Calculated properties

When intermetallic Mg5RhIr2 in Pbam is calculated with r2SCAN meta-GGA, the reflectance (450 nm) is 52 %, the reflectance (550 nm) is 59 %, the reflectance (633 nm) is 61 % and the reflectance (650 nm) is 61 %. We ran r2SCAN meta-GGA on La2IrB10 (lanthanum iridium boride) in Pbam and found that its reflectance (450 nm) is 33 %, its reflectance (550 nm) is 37 %, its reflectance (633 nm) is 38 % and its reflectance (650 nm) is 38 %. When Ca3IrAl3Ge2 (calcium iridium aluminum germanide) in P-62m is calculated with r2SCAN meta-GGA, the reflectance (450 nm) is 47 %, the reflectance (550 nm) is 49 %, the reflectance (633 nm) is 46 % and the reflectance (650 nm) is 46 %. When PtIrTe6 in R-3 is calculated with r²SCAN+rVV10, the reflectance (450 nm) is 59 %, the reflectance (550 nm) is 63 %, the reflectance (633 nm) is 59 % and the reflectance (650 nm) is 59 %. When Au8 Bi1 Ge2 in C2/m is calculated with r2SCAN meta-GGA, the reflectance (450 nm) is 65 %, the reflectance (550 nm) is 67 %, the reflectance (633 nm) is 71 % and the reflectance (650 nm) is 71 %. We ran r2SCAN meta-GGA on intermetallic TiPdCu2 in Pmmn and found that its reflectance (450 nm) is 49 %, its reflectance (550 nm) is 52 %, its reflectance (633 nm) is 56 % and its reflectance (650 nm) is 56 %. When intermetallic Fe2RuGa in F-43m is calculated with r2SCAN meta-GGA, the reflectance (450 nm) is 53 %, the reflectance (550 nm) is 61 %, the reflectance (633 nm) is 59 % and the reflectance (650 nm) is 58 %. When Sc4C5 in Pbam is calculated with r2SCAN meta-GGA, the reflectance (450 nm) is 33 %, the reflectance (550 nm) is 31 %, the reflectance (633 nm) is 34 % and the reflectance (650 nm) is 35 %. We ran r2SCAN meta-GGA on As1 Cu2 S4 Zn1 in I-42m and found that its reflectance (450 nm) is 30 %, its reflectance (550 nm) is 28 %, its reflectance (633 nm) is 30 % and its reflectance (650 nm) is 29 %. We ran r2SCAN meta-GGA on intermetallic Ba2PdZn4Ga3 in P-4m2 and found that its reflectance (450 nm) is 52 %, its reflectance (550 nm) is 54 %, its reflectance (633 nm) is 61 % and its reflectance (650 nm) is 60 %. We ran r2SCAN meta-GGA on intermetallic SrAu4Al4 in I4/m and found that its reflectance (450 nm) is 58 %, its reflectance (550 nm) is 59 %, its reflectance (633 nm) is 59 % and its reflectance (650 nm) is 58 %. When intermetallic BaNi2Zn in Pmma is calculated with r2SCAN meta-GGA, the reflectance (450 nm) is 52 %, the reflectance (550 nm) is 52 %, the reflectance (633 nm) is 54 % and the reflectance (650 nm) is 54 %. When intermetallic Mg5In6Ga in Immm is calculated with r2SCAN meta-GGA, the reflectance (450 nm) is 87 %, the reflectance (550 nm) is 86 %, the reflectance (633 nm) is 85 % and the reflectance (650 nm) is 85 %. We ran r2SCAN meta-GGA on intermetallic Y4PdPt3 in Pm and found that its reflectance (450 nm) is 47 %, its reflectance (550 nm) is 44 %, its reflectance (633 nm) is 44 % and its reflectance (650 nm) is 45 %. We ran r2SCAN meta-GGA on intermetallic NbRu6Ga5 in Cmmm and found that its reflectance (450 nm) is 50 %, its reflectance (550 nm) is 47 %, its reflectance (633 nm) is 40 % and its reflectance (650 nm) is 40 %. When YScHf in Cmcm is calculated with r2SCAN meta-GGA, the reflectance (450 nm) is 56 %, the reflectance (550 nm) is 53 %, the reflectance (633 nm) is 54 % and the reflectance (650 nm) is 53 %. When Ge1 Rh4 Si3 in Pm is calculated with r2SCAN meta-GGA, the reflectance (450 nm) is 50 %, the reflectance (550 nm) is 46 %, the reflectance (633 nm) is 44 % and the reflectance (650 nm) is 43 %. When intermetallic CaScAuSn in F-43m is calculated with r2SCAN meta-GGA, the reflectance (450 nm) is 48 %, the reflectance (550 nm) is 49 %, the reflectance (633 nm) is 44 % and the reflectance (650 nm) is 44 %. We ran r2SCAN meta-GGA on intermetallic MgCuAg in P4/nmm and found that its reflectance (450 nm) is 59 %, its reflectance (550 nm) is 68 %, its reflectance (633 nm) is 87 % and its reflectance (650 nm) is 89 %. We ran r2SCAN meta-GGA on intermetallic Ba5Mg4Zn in P4/mmm and found that its reflectance (450 nm) is 51 %, its reflectance (550 nm) is 55 %, its reflectance (633 nm) is 50 % and its reflectance (650 nm) is 49 %. When intermetallic Ta4CrRu3 in P4/mmm is calculated with r2SCAN meta-GGA, the reflectance (450 nm) is 54 %, the reflectance (550 nm) is 54 %, the reflectance (633 nm) is 54 % and the reflectance (650 nm) is 54 %. When Au2 Ge1 Te4 Zn1 in I-42m is calculated with r²SCAN+rVV10, the reflectance (450 nm) is 39 %, the reflectance (550 nm) is 36 %, the reflectance (633 nm) is 31 % and the reflectance (650 nm) is 30 %. When Pd2Cu2Al3 in R-3m is calculated with r2SCAN meta-GGA, the reflectance (450 nm) is 42 %, the reflectance (550 nm) is 28 %, the reflectance (633 nm) is 69 % and the reflectance (650 nm) is 73 %. When As1 S2 Sn6 Te3 in C2/m is calculated with r²SCAN+rVV10, the reflectance (450 nm) is 67 %, the reflectance (550 nm) is 69 %, the reflectance (633 nm) is 69 % and the reflectance (650 nm) is 69 %.